## bare NiAl (110) substrate, C atom (bonded to H and 2 C; one of 3 alike) of intact adsorbed pyridine, surface coverage 1.08 nm⁻²
r²SCAN ΔSCF on r²SCAN+rVV10 geometries results
remark: its lab check passed, but had no case like this; a charge-transfer final state, so the main line may lie higher
C 1s binding energy (referenced to the Fermi level, calibrated to one measured line): 285.12 eV

## bare, unpassivated (001) surface of the C54 polymorph of TiSi2, C atom (bonded to O and W, and to 2 Si and Ti of the surface; one of 2 alike) of intact adsorbed W(CO)6, surface coverage 0.64 nm⁻²
PBEsol ΔSCF on r²SCAN+rVV10 geometries results
remark: its lab check passed, but had no case like this; the thin slab distorts; the surface is metastable, as it has a lower form; at best metastable, as a reacted form is lower
C 1s binding energy (referenced to the Fermi level, calibrated to one measured line): 284.35 eV

## hydroxylated monoclinic HfO2(-111) surface (2.3 terminal OH/nm², 2.3 bridging OH/nm²), C atom (in C4H11HfN2; bonded to 3 H and N; one of 3 alike) of the adsorbed product of the step O-Hf(NMe2)3* → O-Hf(NMe2)(NMeCH2)* + HNMe2 (earlier: Hf(NMe2)4 binds at O-H and loses NMe2 as HNMe2), surface coverage 0.76 nm⁻²
PBEsol ΔSCF on r²SCAN+rVV10 geometries results
remark: its lab check passed, but had no case like this; the product may have lower forms
C 1s core-electron binding energy (CEBE) from the adsorbate-free substrate's vacuum level on a scale anchored to one measured line: 290.50 eV

## α-cristobalite SiO2(101) with 4.9 single silanols per nm², C atom (in C6H15HfO3; bonded to 3 H and C; one of 4 alike) of the adsorbed product of the step O-Hf(OiPr)3* + H2O → O-Hf(OH)(OiPr)2* + iPrOH (earlier: Hf(OiPr)4 monomer binds at O-H and loses OiPr as iPrOH), coverage 0.61 per nm²
HSE06 ΔSCF on r²SCAN+rVV10 geometries results
remark: its lab check passed, but had no case like this; the product may have lower forms
C 1s core-electron binding energy (CEBE) from the adsorbate-free substrate's vacuum level on a scale anchored to one measured line: 290.06 eV

## pristine p(2×2)-reconstructed Ge(100) with buckled dimers, C atom (bonded to 2 O and C) of intact adsorbed acetic acid, surface coverage 0.78 nm⁻²
PBEsol ΔSCF on r²SCAN+rVV10 geometries results
remark: less sure, as electrons probably drifted into a level that the hole pulls down
C 1s core-electron binding energy (CEBE) from the adsorbate-free substrate's vacuum level on a scale anchored to one measured line: 293.14 eV

## gaseous triethylarsine (AsEt3), C atom (bonded to 3 H and C; one of 3 alike), isolated molecule
r²SCAN ΔSCF on r²SCAN+rVV10 geometries results
remark: its lab check passed, but lacked some of these elements
EB(C 1s) (E_vac = 0, calibrated to one experimental line): 290.46 eV
C 1s chemical shift referenced to the carbon atom bonded to 4 H in the free CH4 molecule: -0.38 eV
initial-state term of ΔEB(C 1s) relative to C attached to 4 H in CH4 gas: 0.37 eV
final-state contribution to the C 1s core-level shift relative to C bonded to 4 H in gas-phase CH4: -0.75 eV

## bare RuAl (110) substrate, C atom (in CH3; bonded to 3 H, and to 2 Ru of the surface) of reacted SiMe3(NHSiMe3) (split into C5H16NSi2 (on Ru) and CH3 (on Ru)), surface coverage 1.00 nm⁻²
PBEsol ΔSCF on r²SCAN+rVV10 geometries results
remark: its lab check passed, but had no case like this; other products may be lower
C 1s binding energy (referenced to the Fermi level, calibrated to one measured line): 284.01 eV

## Ru(0001)-(2×2) with 0.25 ML of O in hcp sites, C atom (in C10H9Ru; bonded to 2 C and Ru, and to 3 Ru of the surface) of the adsorbed product of the step RuCp2 → C10H9Ru* + H* (RuCp2 dissociates at a C-H bond of a ring), surface coverage 0.99 nm⁻²
r²SCAN ΔSCF on r²SCAN+rVV10 geometries results
remark: its lab check passed, but had no case like this; the product may have lower forms
C 1s binding energy (referenced to the Fermi level, calibrated to one measured line): 284.31 eV

## clean Ir(111) surface, C atom (bonded to 2 H, O and C; one of 4 alike) of intact adsorbed Si(OEt)4, surface coverage 0.98 nm⁻²
PBEsol ΔSCF on r²SCAN+rVV10 geometries results
remark: its lab check passed, but had no case like this
C 1s binding energy (referenced to the Fermi level, calibrated to one measured line): 285.99 eV

## TiN(111), with a full layer of O in the places of the next N, and H on one O in three, C atom (in C5H14AlO; bonded to 3 H and C; one of 2 alike) of reacted AlMe2(OiPr) (turned into C5H14AlO (with H from the slab, on O)), coverage 1.08 per nm²
PBEsol ΔSCF on r²SCAN+rVV10 geometries results
remark: its lab check passed, but had no case like this; an idealized termination; other products may be lower; the hole is probably overscreened in this small cell
C 1s binding energy (referenced to the Fermi level, calibrated to one measured line): 285.76 eV

## hydroxylated anatase TiO2(001) surface (4.7 terminal OH/nm²), C atom (in C2H5Zn; bonded to 3 H and C) of the adsorbed product of the step O-H* + ZnEt2 → O-ZnEt* + C2H6, surface coverage 0.78 nm⁻²
PBEsol ΔSCF on r²SCAN+rVV10 geometries results
remark: its lab check passed, but had no case like this; the real surface's full reconstruction is left out; the product may have lower forms
C 1s core-electron binding energy (CEBE) from the adsorbate-free substrate's vacuum level on a scale anchored to one measured line: 289.64 eV

## Al2O3 (amorphous, 7.2 surface F per nm²), C atom (bonded to 3 H and C) of intact adsorbed EtOH, surface coverage 0.90 nm⁻²
HSE06 ΔSCF on r²SCAN+rVV10 geometries results
remark: its lab check passed, but had no case like this; one small patch, and a learned potential made the glass; the surface is metastable, as it has a lower form
C 1s core-electron binding energy (CEBE) from the adsorbate-free substrate's vacuum level on a scale anchored to one measured line: 291.62 eV